Computed values

Q: What does PBEsol give for CaFeOTe in P21/m (on the lattice of CaFeOSe)?
A: The max. Γ phonon freq. (computed cell) is 541.2 cm⁻¹.

Q: What does r²SCAN give for Y2SeS2 in C2/c?
A: The max. Γ phonon freq. (computed cell) is 307.4 cm⁻¹ and the excess enthalpy over a mechanical mixture of C2/c Y2Se3 and C2/c Y2S3 is -8.694 meV atom⁻¹.

Task: estimate the rVV10 result for AlGaS2F2 in Pm.
Answer: max. Γ phonon freq. (computed cell) 776.6 cm⁻¹ and excess enthalpy over a mechanical mixture of P3m1 GaSF and P3m1 AlSF 1.042 meV atom⁻¹

Q: What does MACE-MPA-0 (machine-learned potential) give for ordered CoNiAs0.75P0.25 in I4mm?
A: The max. Γ phonon freq. (computed cell) is 413.1 cm⁻¹ and the excess enthalpy over a mechanical mixture of P4/nmm CoNiP and P4/nmm CoNiAs is 3.947 meV atom⁻¹.